First-principles data

CaDy₃Mn₄B₁₆ [Pm] by r²SCAN (remark: 4f moments left out) => site magnetic moment (max.) 2.10 Bohr magnetons, volume magnetization μ_0M 0.01 T, absolute spin polarisation at the Fermi level 8 %, energy of the lowest non-ferromagnetic order relative to the ferromagnetic state -28 meV per magnetic atom
Cs2NaSbF6 [Fm-3m], element: F by r²SCAN, harmonic => lowest zone-center optical phonon frequency from r2SCAN (imaginary modes shown as negative) 69 cm-1, largest vibrational wavenumber at the Brillouin-zone centre (r2SCAN, LO shift omitted) 443 cm-1, r2SCAN minimum phonon frequency ω_min over cell-doubling modes (< 0 if imaginary) -83 cm-1, r2SCAN imaginary soft-mode frequency (most negative value, 0 if none) -83 cm-1, upper limit of the r2SCAN phonon spectrum 443 cm-1
tetragonal YC2 [I4/mmm] by r²SCAN => bulk modulus K 120 GPa
Cs2SrO2 [Ibam] by r²SCAN => volume per atom 26.9 Å3/atom
palladium dioxide(210) [Pnnm] by r²SCAN+rVV10 (remark: may be polar) => surface energy 1.83 J/m2
CaIn₂Te₃ [P3̄m1] by r²SCAN+rVV10 => theoretical density 5.89 g/cm^3, energy relative to competing phases 68 meV per atom, cohesive energy of the solid 3.37 eV per atom, total DOS at the Fermi energy 0.42 per eV per atom
Ho₂HfO₂N₂ [Pbam] by r²SCAN => shear modulus of elasticity 93 GPa, tensile modulus 239 GPa
BaSrW₂O₂N₄ [Pc] by r²SCANh => volume per atom 13.7 Å3/atom
TlLaS₂ [R3̄m] by DD-RSH-CAM with spin-orbit coupling => offset of the lowest direct gap above the band gap calculated with DD-RSH-CAM 0.49 eV
Mn₆Sc₂S₉ [P3̄1m] by r²SCAN => theoretical density 3.74 g/cm^3, energy relative to competing phases 50 meV per atom, cohesive energy of the solid 4.57 eV per atom
Ba₃ZrS₅ [P4/mmm] by r²SCAN+rVV10 => ε(0) 34.0
ScTiAu₄ [P4/mmm] by Meep, on r²SCAN => wire-grid PER at 248 nm 33.4 dB, transmittance of the wire-grid polariser at a wavelength of 248 nm 47 %
LiNbGa₂(100) [P4/mmm] by GGA-PBEsol => surface energy 1.49 J/m2
LiBe₂BO₄ [I4̄2m], temperature: 300 by HSE => lattice thermal conductivity (LTC) along the highest-LTC direction, HSE06-BTE, 300 K 92.08 W/mK, κ_L,avg (300 K, isotopically pure, BTE, HSE06) 93.17 W/mK, four-phonon scattering rate normalized to the total rate for heat-carrying phonons at 300 K (BTE at the HSE06 level) 2.6 %, phonon MFP at 50% of cumulative κ_L at 300 K from the HSE06 Boltzmann transport equation 86.8 nm, κ_ph(300 K) along a from HSE06 Boltzmann transport calculations 87.00 W/mK, κ_lat along the b axis at 300 K from the phonon Boltzmann equation in HSE06 87.00 W/mK
PrHf₂F₁₁ [Ibam] by r²SCAN (remark: without LO-TO splitting) => highest phonon wavenumber at q = 0 (without LO–TO splitting) 663 cm-1
TiSe [P-6m2] by r²SCAN+D4 => shear modulus of elasticity 88 GPa, tensile modulus 214 GPa
Ti₂Be₃Ge [P6₃/mmc] by r²SCAN => ΔE_f -0.37 eV per atom
Y₄AsS₃ [I4/mmm] by r²SCAN => theoretical density 4.96 g/cm^3, energy relative to competing phases -1 meV per atom, cohesive energy of the solid 5.70 eV per atom, total DOS at the Fermi energy 0.41 per eV per atom
CdZnInSbTe₂ [Cc] by r²SCAN+rVV10 => theoretical density 5.71 g/cm^3, energy relative to competing phases 34 meV per atom, cohesive energy of the solid 2.63 eV per atom
CaSb₂S₄ [C2/m] by r²SCAN+rVV10 => bulk modulus K 22 GPa
RuGaAl [P4/nmm] by r²SCAN => theoretical density 7.91 g/cm^3, energy relative to competing phases 63 meV per atom, cohesive energy of the solid 4.80 eV per atom, total DOS at the Fermi energy 0.07 per eV per atom
Be₆RuO₈ [P4̄2m] by r²SCAN => ΔE_f -2.41 eV per atom
InSn [P4/mmm] by r²SCAN+rVV10 => shear modulus of elasticity 7 GPa, tensile modulus 20 GPa
V₂BrClF₄ [P2/m], temperature: 300 by r²SCAN+U+rVV10 (remark: without scattering by spins) => directionally averaged isotopically pure lattice thermal conductivity κ_lat at 300 K from the Boltzmann transport equation with r²SCAN+U 5.45 W/mK
Hf₂As₃ [P4/nmm] by r²SCAN+rVV10 => plasma frequency ω_p along a 5.93 eV, unscreened plasma frequency along b 5.93 eV, c-axis plasma energy ħω_p 0.86 eV, highest Drude plasma frequency along any direction 5.93 eV
LiNiSi [Pnma], (201) surface, no spin by r²SCAN => surface energy 1.22 J/m2
HgBe₃F₆ [Cm] by r²SCAN+rVV10 => volume per atom 15.0 Å3/atom
TiTaO₂ [R3̄m], gap: HSE06 by Meep, on r²SCAN => reticle-induced offset in best focus between two pitches 6.5 nm, dense-line contrast of the mask 97.4 %
Cs₄Te₂Se₃S(211) [Pm] by r²SCAN+rVV10 => surface energy 0.30 J/m2
Tl₂MgNiAl₁₄F₄₈ [R3m] by r²SCAN => ΔE_f -3.68 eV per atom
Nd₂LuGa₅O₁₂ [I4₁/acd], U: 5, valence: 3, element: Nd by r²SCAN+U, with Nd³⁺ and U = 5 eV => top of the occupied 4f states (r2SCAN+U) -1.7 eV, lowest empty 4f level in r2SCAN+U 5.4 eV
Fe2TiO5 [Cc] by r²SCAN+U, with HSE06's ε∞ => ε(0) 24.8